DFT results

Formula; Case; Method; Remark; Lower limit of log10 of the uptake rate on H-covered Ru over that on HfO2 (250 °C); Upper limit of log10 of the uptake rate on H-covered Ru over that on HfO2 (250 °C)
Ru(0001), with a full layer of H in fcc hollows versus amorphous HfO2 with 6.7 OH per nm²; "initial uptake of MoO2Cl2 after the inhibitor (dimethylamino)trimethylsilane (100 Pa; a full layer wherever it stays), precursor at 10 Pa"; transition-state theory on rev-vdW-DF2//r2SCAN+rVV10 (no better than guessing on published processes); "this method missed its lab check on sticking probabilities; first steps on ideal surfaces, not a film's selectivity; one patch of a glass that a learned potential made; the limits are for a further step that takes 1 s or no time; this approach missed its lab check on selectivity"; -12.0; -6.3